{"formula": "AlCaSi", "sg": "P6₃/mmc, No. 194", "xc": "DFT (r2SCAN)", "V/N [Å3/atom]": 22.4}
{"formula": "CaZrB₂O₆", "sg": "R3̄c, No. 167", "xc": "r²SCAN+rVV10", "V/N [Å3/atom]": 11.3}